| crystal | symmetry | theory | elastic stiffness C11 [GPa] | elastic stiffness C12 [GPa] | elastic stiffness C44 [GPa] |
|---|---|---|---|---|---|
| Mn$_4$GeSe$_8$ | F$\bar{4}$3m | DFT-r2SCAN | 63.9 | 37.5 | 24.5 |